Calculated properties

| formula | space group | system | functional | result |
|---|---|---|---|---|
| PbGaO3 | P-31m | - | LDA | electron effective mass m* 0.13 m0 |
| Ti6N | P-31m | - | GFN1-xTB (tight binding) | VRH shear modulus G 63.64 GPa; E_Hill 169.9 GPa; elastic stiffness coefficient c11 262.2 GPa; elastic stiffness coefficient c12 133.2 GPa; elastic stiffness coefficient c13 122.2 GPa; elastic stiffness coefficient c33 264.5 GPa |
| C3IN | P21/m | under an applied pressure of 1.5 GPa | LDA | computed min. direct gap 2.458 eV |
| Mg2STe | R3m | - | PBEsol | average volume per atom 27.5 Å3/atom |